- H3PO4 attack on a B(OH)2-NHSiH3 cluster representing SiBN with B–N bond rupture in aqueous medium, 3 further explicit waters, etchant at 1 mol/L, associative path: LC-ωPBE-D3(BJ)/SMD//B3LYP-D4 (remark: this method missed its lab check) Δ‡G at 25 °C (greatest increase from the reactants or any preceding local minimum) 51.4 kJ mol⁻¹, log10 of the Eyring rate constant per bond (s⁻¹) at 25 °C and 1 M etchant 3.8
- hydrolytic Zr–N bond cleavage with H3O⁺ in acidic aqueous solution (oxidised zirconium nitride surface modelled as a Zr(OH)3-NH2 cluster), 3 further explicit waters, etchant at 1 mol/L, hydrolysis: PBE0-D3(BJ)/SMD//B3LYP-D4 (remark: this method missed its lab check; the metal has fewer neighbors than in many solids, so may react far more easily than its film; the metal may hold too few waters; ωB97M-V's barriers on metals are below measured ones) Δ‡G at 25 °C (greatest increase from the reactants or any preceding local minimum) 49.2 kJ mol⁻¹, log10 of the Eyring rate constant per bond (s⁻¹) at 25 °C and 1 M etchant 4.2
- wet-etch step in which HF and H3O⁺ in water jointly break the Si-O bond of the SiO2 cluster model Si(OH)3-OSi(OH)3, 3 further explicit waters, etchant at 1 mol/L, its parts already together, an alternative to the lowest path found, associative path: ωB97M-V/SMD//B3LYP-D4 (remark: this method missed its lab check) Δ‡G at 25 °C (greatest increase from the reactants or any preceding local minimum) 58.6 kJ mol⁻¹
- silicon nitride wet-etch step in which H2O cleaves the Si-N bond of the model cluster SiF3-NHSiH3 in aqueous solution, 3 further explicit waters, in pure water, associative path: ωB97M-V/C-PCM//B3LYP-D4 (remark: this method missed its lab check; ωB97M-V's Si-N barriers are far below those from measured etch rates) Δ‡G at 25 °C (greatest increase from the reactants or any preceding local minimum) 31.2 kJ mol⁻¹, log10 of the Eyring rate constant per bond (s⁻¹) in pure water at 25 °C 7.3
- Si-O bond breaking by H2O, with assistance from HF, in the water-solvated Si(OSiH3)2(OH)-OSiH3 cluster model of SiO2, 3 further explicit waters, etchant at 1 mol/L, associative path: LC-ωPBE-D3(BJ)/SMD//B3LYP-D4 (remark: this method missed its lab check) Δ‡G at 25 °C (greatest increase from the reactants or any preceding local minimum) 83.2 kJ mol⁻¹, log10 of the Eyring rate constant per bond (s⁻¹) at 25 °C and 1 M etchant -1.8
- the aqueous cleavage of the Si-O bond of Si(OH)F2-OH by water, 3 further explicit waters, in pure water, an alternative to the lowest path found, associative path: r2SCAN-D4/SMD//B3LYP-D4 (remark: this method missed its lab check; the vibrations don't confirm a saddle) Δ‡G at 25 °C (greatest increase from the reactants or any preceding local minimum) 60.5 kJ mol⁻¹
- the aqueous cleavage of the Si-Si bond of SiH2-SiH2 in the ring SiH2(SiH2)3 (a cluster model of amorphous silicon) by F⁻, 3 further explicit waters, etchant at 1 mol/L, associative path: PBE0-D3(BJ)/SMD//B3LYP-D4 (remark: this method missed its lab check) Δ‡G at 25 °C (greatest increase from the reactants or any preceding local minimum) 54.5 kJ mol⁻¹, log10 of the Eyring rate constant per bond (s⁻¹) at 25 °C and 1 M etchant 3.2
- the aqueous cleavage of the Ti-O bond of Ti(OH)3-OTi(OH)3 (a cluster model of TiO2) by H3PO4, 3 further explicit waters, etchant at 1 mol/L, an alternative to the lowest path found, a path on which the metal first binds the new group: PBE0-D3(BJ)/SMD//B3LYP-D4 (remark: this method missed its lab check; the metal has fewer neighbors than in many solids, so may react far more easily than its film; the metal may hold too few waters; ωB97M-V's barriers on metals are below measured ones; forms with a further bridge, which can be much lower, were left out) Δ‡G at 25 °C (greatest increase from the reactants or any preceding local minimum) 37.6 kJ mol⁻¹